Simulation summary

## La7 Pd3 [P6_3mc]
r²SCAN results
mean phonon frequency (La): 74 cm-1
mean phonon frequency (Pd): 79 cm-1

## Bi4 Th3 [I-43d]
r2SCAN and r2SCAN+rVV10 results
highest polar longitudinal frequency: 131 cm-1